Calculations on CdSiSe2 [P-6m2, #187] (uniaxially strained by -2% along [0001]) with PBEsol yield a mean density of states in a window of roughly ±0.2 eV centred on E_F of 0.252 states/eV per atom.
Calculations on CsCl-type SiRu [Pm-3m] (+0.8% biaxial strain in the (001) plane) with AM05+SOC (remark: doubtful) yield a mean density of states in a window of roughly ±0.2 eV centred on E_F of 0.116 states/eV per atom.
With rSCAN, we obtain for Cd2PtZn [P4/mmm, #123] a mean density of states in a window of roughly ±0.2 eV centred on E_F of 0.323 states/eV per atom and a Fermi velocity averaged over the Fermi surface of 10.29 10⁵ m/s.
Calculations on MnFe2 [Fmmm, #69] (-4.5% biaxial strain in (001), no Poisson relaxation) with PBE yield a mean density of states in a window of roughly ±0.2 eV centred on E_F of 1.063 states/eV per atom, a Fermi velocity averaged over the Fermi surface of 3.347 10⁵ m/s, a spin polarization P close to the Fermi level of 38.24 %, a maximum spin magnetic moment on a single atom of 2.072 Bohr magnetons, a strain energy per atom of 85.93 meV per atom and a mean biaxial stress (tension positive) of -29.67 GPa.
Calculations on Li2PbPBi [P4mm, #99] with LDA yield a mean density of states in a window of roughly ±0.2 eV centred on E_F of 0.371 states/eV per atom.
With PBE, we obtain for fcc titanium a mean density of states in a window of roughly ±0.2 eV centred on E_F of 1.724 states/eV per atom, a Fermi velocity averaged over the Fermi surface of 3.372 10⁵ m/s, a Voigt–Reuss–Hill shear modulus of 36.69 GPa, a VRH Young's modulus of 98.84 GPa, an elastic constant C11 of 132.5 GPa and an elastic constant C12 of 95.38 GPa. In the lab, Ti (P63/mmc) shows a Young's modulus of 107 GPa (in tension). In the lab, Ti (phase not stated) shows a shear modulus of 44 GPa (298 K, from measured Young's modulus and Poisson's ratio, impulse excitation).
With r2SCAN, we obtain for IrPdSi2 [Pmm2, #25] (using the IrNiSi2 cell parameters) a mean density of states in a window of roughly ±0.2 eV centred on E_F of 0.257 states/eV per atom and a Fermi velocity averaged over the Fermi surface of 6.034 10⁵ m/s.
With WC, we obtain for indium(II) telluride [Pm-3m, #221] a mean density of states in a window of roughly ±0.2 eV centred on E_F of 0.681 states/eV per atom and a Fermi velocity averaged over the Fermi surface of 7.134 10⁵ m/s.